[r2SCAN meta-GGA] Y6SbP2Se3 (P-1): a = 4.094 angstrom, cell parameter along the b axis = 8.279 angstrom, c-axis lattice parameter = 9.207 angstrom